| Formula | Space group | Theory | Polycrystalline transverse sound velocity [km/s] | Elastic Debye temperature θD [K] |
|---|---|---|---|---|
| NaLi2Ba3SbBi2 | Amm2 | MACE-MPA-0 (machine-learned potential) | 1.689 | 170.9 |
| Cu4CaCdSi2Te8 | Amm2 | PET-OMat-S (machine-learned potential) | 1.440 | 156.9 |
| In₂AlGaP₂As₂ | P2 | HSE06 hybrid DFT | 2.944 | 337.1 |
| Nb₂CrFe₂Ru | C2/m | PET-OMat-S (machine-learned potential) | 2.690 | 373.3 |